Simulation summary

* reaction Ru(CH2CHCHCH2)(PhEt)(g) + 5 H2(g) → Ru(s) + PhEt(g) + 4 CH4(g), PhEt: ethylbenzene: ωB97M(2) with measured sublimation enthalpies (remark: the same calculation in ωB97M-V missed its lab check) enthalpy of reaction at 298 K -4.64 eV
* reaction Rh(cod)Cp(g) + 1/2 CH3OH(g) → Rh(s) + cod(g) + CpH(g) + 1/2 HCHO(g), cod: 1,5-cyclooctadiene: CCSD(T) with measured sublimation enthalpies enthalpy of reaction at 298 K 0.83 eV
* reaction Ir(C2H4)2Cp(g) + 6 chd(g) → Ir(s) + 7 C6H6(g) + 7/2 H2(g) + 3 CH4(g), chd: 1,3-cyclohexadiene: ωB97M(2) with measured sublimation enthalpies (remark: the same calculation in ωB97M-V missed its lab check) enthalpy of reaction at 298 K -4.73 eV
* reaction MoO2I2(g) + 2/9 (CH3)3CNH2(g) → Mo(s) + 8/9 CO2(g) + 1/9 N2(g) + 2/9 H2O(g) + 2 HI(g): CCSD(T) with measured sublimation enthalpies enthalpy of reaction at 298 K 0.65 eV